Simulation summary

Calculations on Bi(Sb) in Cu3SbS4 in No. 31 (substituted fraction x = 1/4) with r²SCAN yield a substitution energy of 0.08 eV. With GGA-PBEsol, we obtain for Si(Ga) (site 3 of 3) in Ga5InP6 in No. 25 (substituted fraction x = 1/10) (remark: doubtful) a substitution energy of 1.20 eV. With GGA-PBEsol, we obtain for Ge(Si) (site 1 of 5) in Ni4CoSi10 in No. 12 (substituted fraction x = 1/30) a substitution energy of 0.54 eV. Calculations on Ag(Rh) (next to 6 Sc and 2 Zr) in Rh6ZrSc5 in No. 12 (substituted fraction x = 1/18) with r²SCAN+SOC (remark: doubtful: it includes the strain energy of another functional's geometry) yield a substitution energy of 1.93 eV.